* reaction Ru(dmbd)(CO)3* → Ru(CO)3* + dmbd* on Ru(10-15) precovered with 11.8 H per nm², 1.69 nm² cell, dmbd: 2,3-dimethylbutadiene: optB88-vdW//rev-vdW-DF2 (remark: the same calculation in rev-vdW-DF2 missed its lab check on clean surfaces' barriers; the clean surface was searched harder than the layer; DFT didn't follow the whole path; it binds differently on the clean surface) transition-state destabilization relative to the clean surface, both energies referenced to the gas (positive = less stable) 2.35 eV